First-principles data

| Compound | Space group | Case | Functional | Result |
|---|---|---|---|---|
| Cu$_2$O | #141 | - | r²SCAN | average frequency weighted by the Cu partial VDOS 147 cm⁻¹; average frequency weighted by the O partial VDOS 431 cm⁻¹ |
| LuOBr | #129 | T/K = 300 | r2SCAN+rVV10 | median heat-carrier MFP 8.6 nm; median phonon group velocity (heat-carrying modes) 2.2 km s⁻¹; median lifetime of heat-carrying phonons 5.1 ps |
| Na4TeO5 | P-1 | electrons | r2SCAN + spin-orbit coupling | S at carrier concentration 1e+18 cm⁻³ and T = 600 K -486 μV/K; S at carrier concentration 1e+19 cm⁻³ and T = 600 K -290 μV/K; S at carrier concentration 1e+20 cm⁻³ and T = 600 K -119 μV/K |
| Cr$_4$GaNiS$_8$ | #216 | T/K = 600 | r²SCAN | frequency ω at which the normalized cumulative κ$_L$ of 100 nm grains reaches 50% 82 cm⁻¹; frequency ω at which the normalized cumulative κ$_L$ of 100 nm grains reaches 90% 173 cm⁻¹ |